According to DFT (r2SCAN), Sc₃TaNb₂C₆ in C2/m has a volume of 11.8 Å³/atom.
At the DFT (r2SCAN) level, Ga₂OsO₆ in P4₂/mnm shows a volume of 10.2 Å³/atom.
At the r2SCAN+U level, MgCo₄O₈ in C2/m shows a volume of 9.7 Å³/atom.
At the DFT (r2SCAN) level, Cs2NiCdH6 in Fm-3m shows a volume of 17.4 Å³/atom.
According to DFT (r2SCAN), ZrVGe in I4/mmm has a volume of 17.1 Å³/atom.
At the DFT (r2SCAN) level, Zr₃PtP in Cmcm shows a volume of 20.2 Å³/atom.
According to DFT (r2SCAN), Sc₄BBr₃Cl₂ in C2/m has a volume of 22.7 Å³/atom.
At the DFT (r2SCAN) level, Ca₂Ir₂In₃Ge in Cm shows a volume of 21.4 Å³/atom.